## MgZrN2 in I41/amd, (110) surface, 14.1 Å film
PET-OMAD-S (machine-learned potential) results
surface energy per unit area: 2.6 J/m²

## tetragonal InSb (indium(III) antimonide) in #136, (110) surface plane, 8.4 Å thick film
r2SCAN meta-GGA results
surface energy per unit area: 0.9 J/m²

## CsGaH4 in Pnma, (100) surface, 4.9 Å film
PBEsol+SOC results
remark: doubtful: it includes the strain energy of another functional's geometry
surface energy per unit area: 0.1 J/m²

## (010)-oriented orthorhombic Hg3STe2 surface in #44, 6.7 Å thick film
DFT (PBEsol) results
surface energy per unit area: 0.2 J/m²

## (100)-oriented tetragonal FePtRh2 surface in #119, 7.6 Å thick film
vdW-DF2 results
remark: doubtful: it includes the strain energy of another functional's geometry
surface energy per unit area: 1.6 J/m²

## (010)-oriented monoclinic Ga2PtY2 surface in #12, 4.3 Å thick film
r2SCAN meta-GGA results
surface energy per unit area: 1.5 J/m²

## HfNbMn2 in P4/mmm, (110) surface, 4.3 Å film
MACE-MPA-0 (machine-learned potential) results
surface energy per unit area: 1.9 J/m²

## (100)-oriented tetragonal Au2CoZn5 surface in #139, 3.9 Å thick film
PET-OMat-S (machine-learned potential) results
surface energy per unit area: 0.8 J/m²

## (010)-oriented monoclinic Cs2Se4SrZn2 surface in #12, 8.4 Å thick film
DFT (PBEsol) results
surface energy per unit area: 0.4 J/m²

## cubic Li2O (lithia) in #225, (311) surface plane, 13.8 Å thick film
MACE-MPA-0 (machine-learned potential) results
surface energy per unit area: 1.4 J/m²

## kotulskite (PdTe) in P63/mmc, (10-10) surface, 3.6 Å film
r2SCAN meta-GGA results
surface energy per unit area: 0.4 J/m²

## (001)-oriented orthorhombic MoNiSi surface in #62, 10.4 Å thick film
HSE06 hybrid DFT results
remark: doubtful: it includes the strain energy of another functional's geometry
surface energy per unit area: 2.8 J/m²

## (010)-oriented orthorhombic BrN3Pb surface in #62, 6.3 Å thick film
PET-MAD-S 1.6 (machine-learned potential) results
surface energy per unit area: 0.3 J/m²

## (110)-oriented tetragonal BiInMgSn surface in #99, 14.6 Å thick film
DFT (PBEsol) results
surface energy per unit area: 0.5 J/m²

## IrBiS in Pca21, (100) surface, 6.1 Å film
HISS+SOC results
remark: doubtful: it includes the strain energy of another functional's geometry
surface energy per unit area: 1.0 J/m²

## ScPd5Ag2 in I4/mmm, (100) surface, 8.0 Å film
HSE06 hybrid DFT results
remark: doubtful: it includes the strain energy of another functional's geometry
surface energy per unit area: 1.4 J/m²

## (001)-oriented orthorhombic BaCuGa2 surface in #63, 10.6 Å thick film
HSE06 hybrid DFT results
remark: doubtful: it includes the strain energy of another functional's geometry
surface energy per unit area: 0.8 J/m²

## (110)-oriented tetragonal Ag2ScY3 surface in #123, 10.0 Å thick film
PET-OMat-S (machine-learned potential) results
surface energy per unit area: 0.8 J/m²

## (11-20)-oriented trigonal BiCaMg2P surface in #156, 8.9 Å thick film
optPBE-vdW results
remark: doubtful: it includes the strain energy of another functional's geometry
surface energy per unit area: 0.7 J/m²

## (100)-oriented monoclinic PdTe5 surface in #10, 20.3 Å thick film
r2SCAN+SOC results
remark: doubtful: it includes the strain energy of another functional's geometry
surface energy per unit area: 0.3 J/m²

## (11-20)-oriented rhombohedral GeMoO2 surface in #166, 8.4 Å thick film
vdW-DF2 results
remark: doubtful: it includes the strain energy of another functional's geometry
surface energy per unit area: 0.7 J/m²

## (11-20)-oriented trigonal In3Mg2Pd4 surface in #164, 6.8 Å thick film
r2SCAN meta-GGA results
surface energy per unit area: 0.9 J/m²

## (100)-oriented tetragonal NiSn4 surface in #125, 6.3 Å thick film
r2SCAN meta-GGA results
remark: doubtful
surface energy per unit area: 0.3 J/m²

## (010)-oriented orthorhombic Ca2PPt surface in #38, 8.6 Å thick film
HSE06 hybrid DFT results
remark: doubtful: it includes the strain energy of another functional's geometry
surface energy per unit area: 0.8 J/m²

## (010)-oriented orthorhombic Fe11Si surface in #65, 17.7 Å thick film
MACE-MPA-0 (machine-learned potential) results
surface energy per unit area: 2.5 J/m²

## (100)-oriented tetragonal Al2PdZr2 surface in #127, 9.7 Å thick film
HSE06 hybrid DFT results
remark: doubtful: it includes the strain energy of another functional's geometry
surface energy per unit area: 2.0 J/m²

## (100)-oriented orthorhombic Ba5Se4Te surface in #71, 7.0 Å thick film
HSE06 hybrid DFT results
surface energy per unit area: 0.7 J/m²

## (110)-oriented monoclinic AgCaSr surface in #12, 4.0 Å thick film
HISS results
remark: doubtful: it includes the strain energy of another functional's geometry
surface energy per unit area: 0.6 J/m²

## V3Cr4 in R3m, (11-20) surface, 10.1 Å film
HISS results
remark: doubtful: it includes the strain energy of another functional's geometry
surface energy per unit area: 3.5 J/m²

## (10-11)-oriented trigonal Ba2H2Se surface in #164, 17.3 Å thick film
SCAN+rVV10 results
remark: doubtful: it includes the strain energy of another functional's geometry
surface energy per unit area: 0.8 J/m²

## (11-20)-oriented rhombohedral Al2Co2Ti surface in #160, 6.9 Å thick film
r2SCAN meta-GGA results
remark: doubtful: it includes the strain energy of another functional's geometry
surface energy per unit area: 1.6 J/m²

## (010)-oriented orthorhombic Co3IrRu surface in #44, 3.5 Å thick film
vdW-DF-cx results
remark: doubtful: it includes the strain energy of another functional's geometry
surface energy per unit area: 3.4 J/m²